crystal & space group & system & experimental value & theory & remark & result \\
\hline
clean α-Al2O3(0001) surface & - & Cl atom (in Cl5Si2; bonded to Si, and to Al of the surface; Cl-Si 2.39 Å, Cl-surface Al 2.39 Å) of reacted Si2Cl6 (split into Cl5Si2 (on Al and O) and Cl (on Al)), coverage 0.73 × 10¹⁴ cm⁻² & - & PBEsol ΔSCF on r²SCAN+rVV10 geometries & not checked against measurements; other products may be lower & Cl 2p3/2 core-level shift (CLS) from the line of Cl bound to Si in gas-phase Si2Cl6 -2.59 eV \\
amorphous In-Ga oxide (In:Ga = 2:1) & - & 13 non-hydroxyl O atoms (those within 4 Å of the defect) at interstitial H (charge +1; as a hydroxyl; nearest metals In at 2.4 Å, In at 2.6 Å, In at 2.7 Å, In at 2.7 Å and Ga at 2.9 Å) & - & r2SCAN & not checked against measurements; a learned potential made the glass; without the cell's charged background, about 0.2 eV higher per unit of positive charge & average initial-state O 1s BE shift vs. the same atoms in the defect-free cell 0.15 eV \\
oxygen vacancy near the a-HfO2/a-In3GaZn2O8 interface & - & 0.5 Å into the amorphous In3GaZn2O8 from interface 1, total charge +1, reaction: H in the O vacancy → the vacancy + H on a nearby anion & - & r2SCAN & one path at one site in one model; the products have a lower arrangement; only H's modes are counted; not checked against measurements & ZPE(TS) − ZPE(initial state), H isotope -0.065 eV; zero-point vibrational energy (ZPVE) correction to the forward barrier height, deuterium case -0.046 eV; ΔE_ZPE,rev (H) -0.165 eV; zero-point energy correction to the reverse barrier for deuterium -0.117 eV; zero-point energy of the products minus that of the reactants, with hydrogen 0.101 eV; zero-point energy contribution to ΔE of reaction, with deuterium 0.071 eV \\
gas-phase electron-impact dissociative ionization Si2H3 + e⁻ → H⁺ + SiH2Si + 2e⁻ & - & parent molecule: disilenyl radical & - & r²SCAN-D4//ωB97X-D3(BJ) & not checked against measurements & thermodynamic threshold energy at 0 K 16.53 eV \\
Si & - & defect pair of gold at a substitutional site and aluminum at a substitutional site, charge -1, spin 1/2, about Cs symmetry, nucleus: Si with 3 Si at 2.32 to 2.37 Å and 1 Au at 2.40 Å, with the most spin, mean of 2 alike & - & DD-PBE0 on HSE06 geometries & - & ∫(ρ↑ − ρ↓) dV over the atom's Voronoi cell 0.166 electrons \\
the aqueous cleavage of the Si-O bond of SiF3-OSiF3 (a cluster model of SiO2) by HF & - & 3 further explicit waters, etchant at 1 mol/L, associative path & - & PBE0-D3(BJ)/SMD//B3LYP-D4 & this method missed its lab check; the change with temperature is unreliable & log10(k_Eyring/s⁻¹) per bond at 80 °C with 1 mol/L etchant 6.8 \\
W (110), bare & - & reaction HfCp(NMe2)3 → Hf(C5H5)(NMe2)2* + NMe2* (HfCp(NMe2)3 = (cyclopentadienyl)tris(dimethylamido)hafnium) at a full inhibitor layer of isopropanol (bound by iPrOH → C3H7O* + ½ H2; 4.0 per nm²), 1.48 nm² supercell & - & optB88-vdW//r²SCAN+rVV10 & not checked against measurements & ETS relative to the separated reactants 2.34 eV; activation energy from the adsorbed state 3.30 eV; shift of the transition-state energy by the inhibitor, inhibited less uninhibited surface, each at its best site 4.58 eV \\
Mo (110), bare & - & Mo(CO)6 adsorbed on a full inhibitor layer of pivalic acid (bound by tBuCOOH → C5H9O* + O* + ½ H2; 2.6 per nm²), less one molecule per cell,, 1.54 nm² supercell & - & transition-state theory on rev-vdW-DF2//r²SCAN+rVV10 & not checked against measurements; with estimated vibrations & Arrhenius E_des for intact molecular desorption at 250 °C 0.80 eV; decadic logarithm of the molecular desorption rate constant in s⁻¹ at 150 °C 11.0; decadic logarithm of the molecular desorption rate constant in s⁻¹ at 250 °C 12.9 \\
GaN & - & nitrogen-site vacancy, total spin moment of 0 μB in the +3 charge state and 1 μB in the +2 charge state & - & r2SCAN & one charge is never the lowest (negative U); one charge would lose its carrier to a band; this method missed its lab check & (+3/+2) thermodynamic transition level above the valence band edge -0.10 eV; (+3/+2) thermodynamic transition level below the conduction band edge 2.47 eV \\
gaseous Ni(NMe2)⁺ & - & triplet, cation of: (dimethylamido)nickel & - & ωB97X-D3(BJ) & - & zero-point energy 2.193 eV \\
gas-phase dissociative electron attachment e⁻ + Sb(iPr)Cl2 → SbCl2 + iPr⁻ & - & - & - & CCSD(T)//ωB97X-D3(BJ) & not checked against measurements & thermodynamic threshold energy at 0 K 2.56 eV \\
amorphous InGaZnO4 & - & Zn atom (with a share of the trapped electrons; neighbours O at 1.92 and 1.95 Å; nearest metal Ga at 2.40 Å; 4.44 Å from the defect) at an O vacancy holding one H (charge -1; as H on metal; the missing O was bonded to 2 Ga and 2 Zn; nearest metals Zn at 2.0 Å, Ga at 2.0 Å, Zn at 2.0 Å, Ga at 2.4 Å and Zn at 3.3 Å) & - & LAK ΔSCF on r²SCAN geometries & not checked against measurements; a learned potential made the glass; metals trap two of the electrons, and in HSE06 such forms are almost never as stable as charge +1; without the cell's charged background, about 0.2 eV higher per unit of positive charge & ΔBE(Zn 2p) relative to the Zn mean in the defect-free film 0.22 eV \\
the gas-phase protolysis Al(C2H5)3 + HCOOH → Al(C2H5)2(HCOO) + C2H6 & - & - & - & ωB97X-D3(BJ) & - & internuclear separation of the reacting Al–C bond in the first reactant 1.96 Å; Mayer bond index for the Al-C bond that reacts in the first reactant 1.03; Al partial charge in the first reactant (Hirshfeld scheme) 0.57 e; H–O bond length (reacting bond, second reactant) 0.97 Å; second-reactant Mayer bond order for the H–O bond that undergoes reaction 0.95 \\
bare Rh(111) & - & Hf atom (in C6H18HfN3; bonded to 3 N, and to 3 Rh of the surface) of the adsorbed product of the step Hf(NMe2)4 → Hf(NMe2)3* + NMe2*, coverage 1.01 per nm² & - & r²SCAN+rVV10 & the product may have lower forms & distance from Hf to its nearest bonded N neighbour 2.05 Å; maximum bond distance r_max(Hf–N) 2.13 Å; d_min(Hf_ads–Rh_surf) 2.54 Å; max. Hf-Rh bond length (adsorbate-substrate) 2.76 Å; z − z(top heavy atom of the adsorbate-free surface) 2.2 Å \\
the gas-phase dissociation Si(iPr)3⁺ → Si(iPr)2 + iPr⁺ & - & - & - & ωB97M-V//ωB97X-D3(BJ) & not checked against measurements & dissociation energy at 0 K 3.75 eV \\
Si0.5Ge0.5(100)-(2×1), with one F on each dimer atom & - & etch step (*Ge)(*Si)SiF2 + HF(g) → (*Ge)SiF3 + *SiH (HF breaking the Si-Si back bond; once the site has reacted with 1 F2), at the Si that starts bonded to F at 1.59, F at 1.59, Si at 2.34 and Ge at 2.38 Å, whose 2.34 Å bond breaks, 1.22 nm² cell & - & rev-vdW-DF2//r²SCAN+rVV10 & not checked against measurements; one random arrangement of the alloy & energy change on adsorption of the intact reactant (negative if bound) -0.43 eV; ΔE_rxn from isolated reactants to product -1.10 eV \\
Br-substituted β-Ga2O3 (C2/m, Br on O sites, Br/(Br+O) = 2.78 at.%, 1.6×10²¹ cm⁻³) & - & periodic array of neutral dopants, site beside 3 Ga (1 of them tetrahedral), at the undoped r2SCAN lattice & - & r2SCAN & the same calculation in HSE06 missed its lab check; forms that distort the whole host were lower & relative SOC correction to m_opt for the undoped host with rigid bands at the same electron concentration n 0.0 % \\
hcp Os (11-21)[1-100] symmetric tilt boundary & - & - & - & r2SCAN & this method missed its lab check & grain boundary energy 1.308 J/m^2; excess volume per unit area 0.06 Å \\
Pd & #225 & chlorine at an interstitial site, HCl and H2 partial pressures of 1 bar each, compound formation neglected & - & PBEsol on rescaled r²SCAN geometries & not checked against measurements; run without spin, though r2SCAN would give the crystal moments & log10 of the chlorine solubility (atoms per host atom) at 100 °C -63.0; log10 of the chlorine solubility (atoms per host atom) at 400 °C -37.3; log10 of the chlorine solubility (atoms per host atom) at 800 °C -25.3 \\
surface reaction Ta(CH3)2NCl2(ads) → Ta(CH3)2Cl2(ads) + N(ads) on ε-TaN(10-11) with N termination & - & - & - & rev-vdW-DF2 & this method missed its lab check; a lower path, on which other bonds change too, may exist; the barrier may be too low, as DFT didn't follow the whole path & intrinsic activation energy of the surface step, from the adsorbed reactant 1.50 eV \\
SiO2(101) surface in the α-cristobalite phase with a silanol number of 4.9 OH/nm² (single silanols) & - & etch step (*O)2Si(OH)2 + H2O(g) + NH3(g) → (*O)Si(OH)3 + *OH + NH3(g) (H2O breaking the Si-O back bond, with NH3 as the proton's relay; once the site has reacted with 1 H2O), 1.63 nm² surface cell & - & HSE06-D3(BJ)//r²SCAN+rVV10 & not checked against measurements & total adsorption energy of the two co-adsorbed reactants (negative for exothermic adsorption) -1.33 eV; ΔE_rxn with reactants and products at infinite separation -0.07 eV; E(separated products) − E(separated reactants) at the best site found -0.29 eV; final-state energy relative to the separated reactants (products still adsorbed) -0.81 eV \\
vapor-phase elimination of atomic Cl from MnOCl to give MnO & - & - & - & B2GP-PLYP-D3(BJ)//ωB97X-D3(BJ) & not checked against measurements & bond strength (BDE, 0 K) 3.96 eV \\
H-adsorbed Pt(111) (θ = 5.0 H/nm², initially adsorbate-free surface) & - & 0.80 nm² surface cell & - & r²SCAN+rVV10 & r2SCAN+rVV10's magnetism here may be an artefact; this method missed its lab check on level shifts & φ 5.63 eV; work-function difference, modified minus unmodified surface -0.17 eV \\
the gas-phase protolysis BBr3 + CH3OH → BBr2OCH3 + HBr & - & - & - & ωB97X-D3(BJ) & - & entropy of the singlet transition state relative to the separated reactants at 298 K and 1 bar -157.5 J/(mol K); ZPE(TS) − ΣZPE(isolated reactants) for the singlet path -5.5 kJ mol⁻¹ \\
initially bare Cu(111), after adsorbing 1.5 S per nm² & - & removal of one surface atom as Cu(g), 0.66 nm² cell & - & r²SCAN+rVV10 & not checked against measurements; an upper bound & removal energy of the most easily removed site found, with surface species providing any ligands 4.75 eV \\
fluorinated β-Ga2O3(010) with 11.6 F/nm² & - & reaction Ga(N2H4)* + 3 F* → Ga vacancy + GaF3(N2H4)(g) at a top Ga atom (originally bonded to 3 F and 2 O), 1.37 nm² surface cell & - & rev-vdW-DF2//r²SCAN+rVV10 & not checked against measurements; the surface is metastable, as it has a lower form & etch product desorption energy 4.46 eV \\
brookite TiO2 with 4 Al for Ti and 4 Sb for Ti in 8 formula units & - & lowest arrangement found, stress-free, space group Pca21 & - & r²SCAN+rVV10 & not checked against measurements; the brookite cell's phonons weren't tested & average bond length at the Sb sites 1.979 Å; effective coordination number (ECN) of antimony 5.9; average bond length at the Al sites 1.904 Å; effective coordination number (ECN) of aluminum 5.9 \\
β-Si3N4(0001) with 6.0 × 10¹⁴ cm⁻² OH and 6.0 × 10¹⁴ cm⁻² NH & - & reaction O-H* + Ru(EtCp)2 → O-Ru(EtCp)* + EtCpH (Ru(EtCp)2 = bis(ethylcyclopentadienyl)ruthenium) at a full inhibitor layer of (dimethylamino)trimethylsilane (bound by SiMe3(NMe2) + H* → SiC3H9* + C2H7N; 2.0 per nm²), at a gas pressure of 10 Pa, in a 1.50 nm² simulation cell & - & transition-state theory on ωB97M-V//r²SCAN+rVV10 & not checked against measurements; an unconfirmed saddle; the slab has a lower form; with estimated vibrations & lg(r_net / s⁻¹) per site, competing pathways excluded, T = 150 °C -36.1; lg(r_net / s⁻¹) per site, competing pathways excluded, T = 250 °C -29.5; lg(r_net / s⁻¹) per site, competing pathways excluded, T = 350 °C -24.9 \\
amorphous In-Zn oxide (In:Zn = 5:1) & - & In atom (with a share of the trapped electrons; neighbours O at 2.09, 2.10 and 2.13 Å; nearest metal Zn at 2.59 Å; 1.66 Å from the defect) at an O vacancy (charge 0; the missing O was bonded to 1 In and 2 Zn; nearest metals In at 1.7 Å, Zn at 1.7 Å, Zn at 2.6 Å, In at 3.5 Å and In at 3.6 Å) & - & LAK ΔSCF on r²SCAN geometries & not checked against measurements; a learned potential made the glass & ΔBE(In 3d) relative to the In mean in the defect-free film -0.65 eV \\
bcc Ca & - & - & a = 4.477 Å (γ cI2) & RPBE & the lattice has imaginary phonons at 295 K in one or more functionals & unit-cell parameter a 4.4644 Å \\
MgO & Fm-3m & in shear on (111) along [-1-12], other stresses relaxed & - & RPBE & past the first instability in r2SCAN & true (Cauchy) shear stress when sheared by 17.5% 11.3 GPa; true (Cauchy) shear stress when sheared by 21% 12.0 GPa; true (Cauchy) shear stress when sheared by 24.5% 12.3 GPa; true (Cauchy) shear stress when sheared by 28% 12.3 GPa; true (Cauchy) shear stress when sheared by 31.5% 11.9 GPa \\
the gas-phase dissociative electron attachment e⁻ + Zr(NH2)3(NMe2) → Zr(NH2)3 + NMe2⁻ & - & - & - & ωB97M-V//ωB97X-D3(BJ) & not checked against measurements & thermodynamic threshold energy at 0 K 3.26 eV \\